With HISS, we obtain for H interstitial near the SiO2–Ge(001) interface (1.0 Å inside a-SiO2 from interface 2, coordinated by 1 O (q = +1) or 1 Ge (q = -1)) (remark: one site in one model; shallow levels aren't counted; its rebonding leaves an atom further out short of a bond; its depth differs with its charge) a thermodynamically stable charge state with the Fermi level at the Ge valence band maximum of 1 e and a charge state of lowest formation energy at the Ge conduction band minimum of -1 e.